Simulation summary

Formula; Space group; Case; Functional; Remark; Result
InAl3P4; P-43m, no. 215; substitutional Bi impurity at the In site, ordered compound, μi set to the pure elements; r²SCAN with HSE06 band edges; not checked against measurements; "formation energy ΔEf with the Fermi level at the center of the bandgap 2.37 eV; lowest-formation-energy charge state at midgap 1 e"
a single Ag adatom on Ni(111) under 1.5% of biaxial compression; -; -; RPBE; -; "d_min(adatom–Ni) at the saddle point of the lowest-energy hopping path 2.57 Å; adatom height at the transition state of the easiest hop, relative to the clean surface's outermost atom 2.19 Å; Bader partial charge at the lowest-barrier hop's transition state 0.07 e; absolute Hirshfeld spin moment of the adatom at the saddle point of the easiest hop 0.00 Bohr magnetons"
a Ge dangling bond (backed by three Ge) with B in place of the Ge near the interface of HfO2 on Ge(001); -; 0.6 Å into the Ge from interface 2, the lower (001) face of Ge against HfO2; r²SCAN; "one site in one model; shallow levels aren't counted"; thermodynamically stable charge state across the entire band gap of Ge 0.00 e
diamond (Fd-3m) with As on 3.12% of the C sites (5.5×10²¹ cm⁻³); -; periodic array of neutral dopants, at the undoped r2SCAN lattice, no spin-orbit coupling; r²SCAN; not checked against measurements; "v_doped/v_undoped (band velocity at the Fermi surface, supercell folding corrected) 0.95; Bloch character of the unfolded band at the Fermi energy 92 %; arsenic admixture in the band at the Fermi energy 14 %; contribution of the replaced host atom to the band at the Fermi surface before doping 3.1 %"